monoclinic zirconia, C_O by PBE0 → metastable transition level above valence band (+3/+2) 3.44 eV, metastable transition level above valence band (+2/+1) 3.27 eV, metastable transition level above valence band (+1/0) 3.40 eV, metastable transition level above valence band (0/-1) 3.43 eV, metastable transition level above valence band (-1/-2) 3.15 eV
baddeleyite-type hafnium oxide, (S_O + N_O) complex by DFT-HSE06 (remark: N_O–S_O(+7) has rearranged away from the named sites; N_O–S_O(+7) may not be converged; a level of N_O–S_O may be missing) → metastable transition level above valence band (+7/+6) 2.30 eV, metastable transition level below conduction band (+7/+6) 3.39 eV